Simulation summary

| Compound | Symmetry | Method | Result |
|---|---|---|---|
| Hf2TiPt4Sb4 | I-42m | r²SCAN | mean Bader charge (Hf) 1.82 e; mean Bader charge (Ti) 1.57 e; mean Bader charge (Pt) -1.45 e; mean Bader charge (Sb) 0.15 e |
| EuPd3 | Pm-3m | r²SCAN | mean Bader charge (Eu) 1.39 e; mean Bader charge (Pd) -0.46 e |
| La4AsSeS2 | P2/m | r2SCAN+rVV10 | mean Bader charge (La) 1.59 e; mean Bader charge (As) -1.79 e; mean Bader charge (Se) -1.46 e; mean Bader charge (S) -1.56 e |
| Zr12In3Al | P4/mmm | r²SCAN | mean Bader charge (Zr) 0.48 e; mean Bader charge (In) -1.48 e; mean Bader charge (Al) -1.27 e |
| Ca3Pt2Zn3 | Pnma | r²SCAN | mean Bader charge (Ca) 1.38 e; mean Bader charge (Pt) -1.70 e; mean Bader charge (Zn) -0.24 e |
| Cd3BeTe4 | I-42m | r2SCAN+rVV10 | mean Bader charge (Cd) 0.60 e; mean Bader charge (Be) 1.55 e; mean Bader charge (Te) -0.84 e |
| V12As7 | P-6 | r²SCAN | mean Bader charge (V) 0.85 e; mean Bader charge (As) -1.46 e |
| Sc2Pd9Pt | P4/mmm | r²SCAN | mean Bader charge (Sc) 1.67 e; mean Bader charge (Pd) -0.34 e; mean Bader charge (Pt) -0.26 e |